* In₆S₇ (P2₁/m, No. 11), hydrogen interstitial (Hᵢ), in the growth that favours it most: r²SCAN with HSE06 band edges (remark: further charges may be stable) formation energy with Fermi level in mid gap 1.36 eV
* BaBi2B4O10 (P21/c), K on Ba's site, in the growth that favours it most: r²SCAN with HSE06 band edges (remark: further charges may be stable) formation energy with Fermi level in mid gap -0.23 eV
* LiTa3O8 (C2/c), Li on Ta's site, site 8f at 0.24 0.09 0.75: r²SCAN with HSE06 band edges transition level above valence band (+1/-1) 1.62 eV, transition level below conduction band (+1/-1) 3.32 eV
* Cu₃VSe₄ (P-43m, No. 215), fluorine-for-selenium substitution (F_Se), in the growth that favours it most: r²SCAN with HSE06 band edges formation energy with Fermi level at valence band top (charge +1) 1.25 eV, formation energy with Fermi level at valence band top (charge 0) 1.87 eV, formation energy with Fermi level at valence band top (charge -1) 3.13 eV
* Ba3GaO5 (I4/mcm), (110) surface, ending in 2 O over Ba2Ga2O4: r2SCAN work function 5.60 eV
* rhombohedral BiAlO₃ (R3c, No. 161), oxygen self-interstitial (Oᵢ): r²SCAN with HSE06 band edges (remark: further charges may be stable) unpaired electrons (charge +1) 1, unpaired electrons (charge 0) 0.00, unpaired electrons (charge -2) 0.00
* Ti4Ge3Si (P21/m), neutral Ti vacancy, site 2e at 0.37 0.25 0.09, Ti-rich: r2SCAN formation energy 2.44 eV
* Ba3Sb4 (Fdd2), (100) surface, ending in 2 Sb over 3 Ba: r²SCAN+rVV10 calculated gap at face 0.24 eV
* CrMoO₄F (P4/nmm, No. 129), (001) slab, CrO₄F-terminated, with 2 Mo beneath: r²SCAN+U calculated gap at face 1.87 eV
* Pt2Mo-type VNi2 (Immm), (011) surface, ending in Ni over V: r2SCAN work function 4.94 eV
* hafnon (HfSiO₄), lanthanum–titanium defect pair (La_Hf–Ti_Hf): HSE06 net spin moment (charge +2) 3 μB, net spin moment (charge +1) 2 μB, net spin moment (charge 0) 1 μB, net spin moment (charge -1) 0 μB, net spin moment (charge -2) 1 μB, net spin moment (charge -3) 2 μB
* TiGeO₄ (P2₁/c, No. 14), germanium self-interstitial (Geᵢ): r²SCAN with HSE06 band edges (remark: further charges may be stable) emission width at 300 K (hole capture at charge +3) 0.61 eV
* Ti6Ni16Si7 (Fm-3m), dilute As solute: r2SCAN (remark: it replaces Si) heat of solution at saturation 0.24 eV, change of volume 2.6 Å³ per solute atom
* C4H12CaO10 (P-1), (010) surface, ending in H over H and H: r²SCAN+rVV10 surface energy 0.28 J/m²
* monoclinic ZrO₂, magnesium–silicon defect pair (Mg_Zr–Si_Zr): HSE06 (remark: some electrons of Mg_Zr–Si_Zr(-3) may be the host's own) binding energy (positive if they attract) (Mg_Zr(-2) + Si_Zr(-1) → Mg_Zr–Si_Zr(-3)) 0.26 eV
* monoclinic Ga₂O₃, carbon–hafnium defect pair (C_O–Hf_Ga): PBE0 (remark: the host may rearrange around C_O–Hf_Ga(+2)) binding energy (positive if they attract) (C_O(+1) + Hf_Ga(+1) → C_O–Hf_Ga(+2)) -0.46 eV
* AgCuHgSnTe4 (I-4), (001) surface, ending in 2 Te over AgCu: r²SCAN+rVV10 work function 5.26 eV
* CaCr₂P₂ (I4/mmm, No. 139), (001) slab, terminated by half a layer of Ca, with P beneath: r2SCAN tensile surface stress averaged over directions 0.7 N/m
* Sr₄Hf₃SnO₁₂ (P-1, No. 2), tin vacancy (V_Sn), in the growth that favours it most: r²SCAN with HSE06 band edges formation energy with Fermi level in mid gap 1.73 eV
* GeSiS₃ (P2₁/c, No. 14), gallium-for-germanium substitution (Ga_Ge): r²SCAN+rVV10 with HSE06 band edges zero phonon line (electron capture at charge 0) 1.51 eV, relaxation energy (electron capture at charge 0) 0.79 eV, mean phonon energy (electron capture at charge 0) 29 meV, lower bound on the Huang Rhys factor (electron capture at charge 0) 27.5, classical barrier to nonradiative capture (electron capture at charge 0) 0.16 eV, emission peak if radiative (electron capture at charge 0) 0.72 eV
* Zn₅SeS₄ (I-4m2, No. 119), sulfur vacancy (V_S), site 4f at 0 0.5 0.65: r²SCAN with HSE06 band edges zero phonon line (hole capture at charge +1) 1.90 eV, relaxation energy (hole capture at charge +1) 1.07 eV, mean phonon energy (hole capture at charge +1) 16 meV, lower bound on the Huang Rhys factor (hole capture at charge +1) 65.8, classical barrier to nonradiative capture (hole capture at charge +1) 0.16 eV, emission peak if radiative (hole capture at charge +1) 0.83 eV
* Mg2GeO4 (Imma), Sb on Ge's site: r²SCAN with HSE06 band edges (remark: further charges may be stable) unpaired electrons (charge +1) 0.00, unpaired electrons (charge 0) 1
* CaBi₂Ta₂O₉ (Cmc2₁, No. 36), nitrogen-for-oxygen substitution (N_O), site 8b at 0.09 0.45 0.15, in the growth that favours it most: r²SCAN with HSE06 band edges formation energy with Fermi level in mid gap 3.10 eV
* Rh₆Zn₅Si (Immm, No. 71), (100) slab, Rh₆Zn₅Si-terminated, with Rh₆Zn₅Si beneath: r2SCAN surface energy 1.90 J/m²
* Sr2Ge3O8 (C2/m), O vacancy, site 8j at 0.09 0.22 0.88: r²SCAN with HSE06 band edges (remark: further charges may be stable) zero phonon line (hole capture at charge 0) 2.42 eV, relaxation energy (hole capture at charge 0) 1.35 eV, mean phonon energy (hole capture at charge 0) 45 meV, lower bound on the Huang Rhys factor (hole capture at charge 0) 29.9, classical barrier to nonradiative capture (hole capture at charge 0) 0.21 eV, emission peak if radiative (hole capture at charge 0) 1.07 eV
* BiS₂ (C2/m, No. 12), fluorine-for-sulfur substitution (F_S), site 4i at 0.16 0 0.84: HSE06 transition level above valence band (+1/-1) 1.52 eV, transition level below conduction band (+1/-1) 0.17 eV
* Ca5P3H (P63/mcm), (10-11) surface, ending in half a plane of Ca2H over P: r2SCAN surface energy 0.84 J/m²
* WRu₃ (P-6m2, No. 187), (Ru_W + W_Ru) defect complex, charge: 0: r2SCAN energy to exchange two nearby atoms -1.13 eV
* MgAl₂SiN₄ (I-42m, No. 121), nitrogen vacancy (V_N): HSE06 transition level above valence band (+3/+2) 0.64 eV, transition level below conduction band (+3/+2) 3.84 eV, transition level above valence band (+2/+1) 0.92 eV, transition level below conduction band (+2/+1) 3.56 eV, transition level above valence band (+1/0) 3.93 eV, transition level below conduction band (+1/0) 0.55 eV
* 3C-SiC (F-43m, No. 216), iron-for-silicon substitution (Fe_Si): r²SCAN with HSE06 band edges emission width at 300 K (electron capture at charge +1) 0.34 eV
* Zr₂Cr₃Mn (C2/m, No. 12), (110) slab, terminated by half a layer of Cr, with Zr beneath: r2SCAN work function 3.18 eV
* YBiSe₃ (P2₁/m, No. 11), selenium self-interstitial (Seᵢ): HSE06 (remark: further charges may be stable) transition level above valence band (+4/+3) 0.27 eV, transition level below conduction band (+4/+3) 1.65 eV, transition level above valence band (+3/+2) 0.39 eV, transition level below conduction band (+3/+2) 1.53 eV, transition level above valence band (+2/0) 0.44 eV, transition level below conduction band (+2/0) 1.48 eV